gaseous Zr(NH2)3⁻ (anion of: triamidozirconium) was studied in ωB97M-V//ωB97X-D3(BJ), where its multiplicity of the electronic ground state equals 1.